First-principles data

[DFT-PBEsol] Ba2Pt4Ga3Sb [C222, no. 21], neutral Ga_Ba, supercell size: 30 atoms: mean density of states in a window of roughly ±0.4 eV centred on E_F = 0.465 states/eV per atom
[rMS-RPBEl] Hf2Si [I4/mcm, no. 140], Pd_Si, doped with 25% palladium: mean density of states in a window of roughly ±0.4 eV centred on E_F = 0.705 states/eV per atom
[PET-OMat-S (machine-learned potential)] Pu4Sb3P [Pm-3m]: formation enthalpy = -0.74 eV/atom
[DFT-PBEsol] La2Pt3Zn4In [P-4m2, no. 115]: mean density of states in a window of roughly ±0.4 eV centred on E_F = 0.543 states/eV per atom
[PBE0] K2AuIBr4 [C2/m, no. 12]: computed bandgap energy = 1.64 eV
[BEEF-vdW] PdNiSn4 [P21/c]: computed bandgap energy = 0.00 eV
[DFT (r2SCAN)] Ti3Se2 [I4/mmm, no. 139], nanosheet, 2-layer slab: computed bandgap energy = 0.00 eV
[DFT-PBEsol] double perovskite Sr2AlTaO6 [Fm-3m, no. 225], Sn_Ta, 1-in-4 replacement: unit-cell parameter a = 7.789 Å, mean distance between the dopant and its 6 nearest neighbours = 2.032 Å, change in average atomic volume = 0.753 %
[DFT (r2SCAN)] Rb2PdP2 [Cmcm, no. 63], (100) surface, 6.5 Å slab: surface energy γ = 0.24 J m-2
[rVV10] InSb2Se [R3m, no. 160] (remark: without LO-TO splitting): highest-frequency Γ mode without LO–TO splitting = 166 cm^-1
[hybrid DFT (HSE06)] CoAg2Cu [R3m, no. 160], (11-20) surface, 4.1 Å slab (remark: doubtful: it includes the strain energy of another functional's geometry): surface energy γ = 1.06 J m-2
[DFT-PBEsol] Fe2Pt3Al [Cmmm, no. 65], (010) surface, 11.7 Å slab: surface energy γ = 2.14 J m-2
[DFT (LDA)] beta′-MoO3, Zr_Mo (site 2 of 2), 1-in-8 replacement: net spin magnetic moment per cell = 2 Bohr magnetons, largest atomic spin magnetic moment = 0.634 Bohr magnetons
[DFT (LDA)] RbNaCdO2 [C2/c, no. 15], (001) surface, 7.2 Å slab: computed lowest direct bandgap = 1.151 eV
[DFT (r2SCAN)] Sc6Ag5Cu [Immm, no. 71], neutral O_i, supercell size: 24 atoms: maximum host-atom displacement Δr_max = 0.683 Å
[hybrid DFT (HSE06)] D022 VAl3, Rh_V, 1-in-9 replacement: substitutional energy = -0.55 eV